First-principles data

According to r2SCAN+rVV10, the ligand transfer F* + Al(CH3)2(OCH3) → OCH3* + AlF(CH3)2, which hands OCH3 to a top Si atom (originally bonded to 3 O and 1 F) on α-cristobalite SiO2(101), θ(F) = 4.9 nm⁻² (surface area of 1.63 nm² per cell) (remark: this method missed its lab check on barriers; no saddle was found) has an activation barrier (from the adsorbed state) of 0.95 eV and an overall barrier (largest rise from any state to a later one, desorption included) of 0.95 eV.